a-SiO<sub>2</sub>/largely crystalline HfO<sub>2</sub> stack with a dipole layer of 50% Ba/50% Tl oxide
functional: r2SCAN with HSE06's opening
remark: a learned potential made the glass
calculated slab E<sub>g</sub>: 3.924 eV

a-SiO<sub>2</sub>/largely crystalline HfO<sub>2</sub> stack with a dipole layer of 75% Ag/25% C oxide
functional: r2SCAN with HSE06's opening
remark: a learned potential made the glass
calculated slab E<sub>g</sub>: 3.303 eV

a-SiO<sub>2</sub>/largely crystalline HfO<sub>2</sub> stack with a dipole layer of 75% Tm/25% In oxide
functional: r2SCAN with HSE06's opening
remark: a learned potential made the glass; 4f levels left out
calculated slab E<sub>g</sub>: 4.568 eV

a-SiO<sub>2</sub>/largely crystalline HfO<sub>2</sub> stack with a dipole layer of 50% Al/50% Zr oxide
functional: r2SCAN with HSE06's opening
remark: a learned potential made the glass
calculated slab E<sub>g</sub>: 4.997 eV

a-SiO<sub>2</sub>/largely crystalline HfO<sub>2</sub> stack with a dipole layer of 50% Mo/50% Y oxide
functional: r2SCAN with HSE06's opening
remark: a learned potential made the glass
calculated slab E<sub>g</sub>: 3.356 eV

amorphous SiO2/largely crystalline HfO2 with an oxide layer of Sm
functional: r2SCAN with HSE06's opening
remark: a learned potential made the glass; 4f levels left out
calculated slab E<sub>g</sub>: 4.890 eV

a-SiO<sub>2</sub>/largely crystalline HfO<sub>2</sub> with an oxide layer holding 10.9×10¹⁴ U cations per cm²
functional: r2SCAN with HSE06's opening
remark: a learned potential made the glass; this method failed its lab check
calculated slab E<sub>g</sub>: 2.730 eV

a-SiO<sub>2</sub>/largely crystalline HfO<sub>2</sub> stack with a dipole layer of 75% Ta/25% Mg oxide
functional: r2SCAN with HSE06's opening
remark: a learned potential made the glass
calculated slab E<sub>g</sub>: 4.735 eV

a-SiO<sub>2</sub>/largely crystalline HfO<sub>2</sub> stack with a dipole layer of 75% Li/25% Ga oxide
functional: r2SCAN with HSE06's opening
remark: a learned potential made the glass
calculated slab E<sub>g</sub>: 4.951 eV

a-SiO<sub>2</sub>/largely crystalline HfO<sub>2</sub> with an oxide layer holding 3.6×10¹⁴ Ta cations per cm²
functional: r2SCAN with HSE06's opening
remark: a learned potential made the glass; this method failed its lab check
calculated slab E<sub>g</sub>: 4.787 eV

a-SiO<sub>2</sub>/largely crystalline HfO<sub>2</sub> stack with a dipole layer of 50% In/50% Ti oxide
functional: r2SCAN with HSE06's opening
remark: a learned potential made the glass
calculated slab E<sub>g</sub>: 4.273 eV

a-SiO<sub>2</sub>/largely crystalline HfO<sub>2</sub> stack with a dipole layer of 75% Ta/25% Lu oxide
functional: r2SCAN with HSE06's opening
remark: a learned potential made the glass
calculated slab E<sub>g</sub>: 4.727 eV